Simulation summary

ScCdInO4 (R3m, no. 160), under an applied pressure of 2.5 GPa
functional: HSE06 hybrid DFT
calculated band gap: 2.75 eV

Au2CuGe3 (P-3m1)
functional: MACE-MPA-0 (machine-learned potential)
V/N: 18.9 A^3/atom

Sn2S3Se (Ima2), +1% biaxial strain in the (001) plane, other dimensions held
functional: optB86b-vdW
calculated lowest direct bandgap: 0.737 eV

famatinite Cu3SbS4 (I-42m, no. 121), +1% (001) biaxial strain
functional: r2SCAN meta-GGA
a-axis length: 5.426 Å
lattice parameter c: 10.60 Å
crystal density: 4.690 g/cm³
mean nearest-neighbor separation: 2.313 Å
distance from sulfur to the closest atom in its first coordination shell: 2.292 Å
maximum distance from S to its first-shell neighbors: 2.444 Å
experimental value: unstrained Cu3SbS4 (famatinite, I-42m): density = 4.687 g/cm³ (299 K, X-ray density); unstrained Cu3SbS4 (famatinite, tetragonal, I-42m): a = 5.384, c = 10.77 Å